DFT results

According to r2SCAN+rVV10, Ca5PbSe6 in C2/m has a formation energy of -2.05 eV/atom.
According to r2SCAN+U, Na3Mg2WO6 in C2/m has a formation energy of -2.40 eV/atom.
At the r2SCAN+rVV10 level, AuBiRbCl6 in C2 shows a formation energy of -1.16 eV/atom.
According to r2SCAN+rVV10, LiKSbCl6 in P-31c has a formation energy of -1.51 eV/atom.